DFT results

LAK predicts that Cu4Al3Sn3 [P3m1] (remark: doubtful: it includes the strain energy of another functional's geometry) has a formation enthalpy of 0.08 eV atom⁻¹.